First-principles data

crystal & case & theory & remark & ¹⁷O C_Q [MHz] \\
\hline
InGaZnO4 in the amorphous state & O atom (bonded to 4 Zn; 2.85 Å from the defect) at an O vacancy holding one H (charge -1; as H on metal; the missing O was bonded to 1 Ga and 2 Zn; nearest metals Zn at 1.9 Å, Ga at 2.0 Å, Zn at 2.1 Å, Ga at 2.6 Å and Zn at 2.9 Å) & LAK on r2SCAN geometries & such values missed their lab check; a learned potential made the glass; metals trap two of the electrons, and in HSE06 such forms are almost never as stable as charge +1; includes a lasting rearrangement of the glass & -1.75 \\